{"compound": "Ir-Co compound Ir5Co", "space_group": "P-62m, no. 189", "system": "(10-10) slab, 16.1 Å thick", "method": "r2SCAN", "remark": "not the ground state", "DOS near E_F (about ±0.2 eV) [states/eV per atom]": 1.129, "spin polarization near the Fermi level [%]": -1.72, "max. atomic spin moment m_s [μ_B]": 1.985}
{"compound": "ordered PbS0.5Se0.25Te0.25", "space_group": "Pm, no. 6", "system": "V(Se)^{0}, supercell of 32 atoms", "method": "HSE06", "calculated largest energy gap near the Fermi level [eV]": 0.430, "calculated E_LUMO − E_HOMO [eV]": 0.430}